DFT results

crystal, space group, theory, result
SrLaAg2, "Fm-3m, #225", DFT (r2SCAN), "plasma energy 4.21 eV; vF,rms 4.89 ×10⁵ m/s; electrical resistivity times electron MFP 14.3 ×10⁻¹⁶ Ω m²"
ScMn11B, "P1, #1", DFT (r2SCAN), "plasma energy 0.94 eV; vF,rms 0.92 ×10⁵ m/s; electrical resistivity times electron MFP 55.3 ×10⁻¹⁶ Ω m²; minimum plasma energy ħω_p 0.83 eV; maximum plasma energy ħω_p 1.03 eV; ρλ along the most favorable axis 47.3 ×10⁻¹⁶ Ω m²"
Ta2NbB6, "P6/mmm, #191", DFT (r2SCAN), "plasma energy 8.56 eV; vF,rms 8.98 ×10⁵ m/s; electrical resistivity times electron MFP 6.29 ×10⁻¹⁶ Ω m²; minimum plasma energy ħω_p 8.46 eV; maximum plasma energy ħω_p 8.75 eV; ρλ along the most favorable axis 6.16 ×10⁻¹⁶ Ω m²"
Na2Sr2Tl, I4/mmm, DFT (r2SCAN), "plasma energy 3.95 eV; vF,rms 6.29 ×10⁵ m/s; electrical resistivity times electron MFP 21.1 ×10⁻¹⁶ Ω m²; minimum plasma energy ħω_p 3.84 eV; maximum plasma energy ħω_p 4.00 eV; ρλ along the most favorable axis 20.7 ×10⁻¹⁶ Ω m²"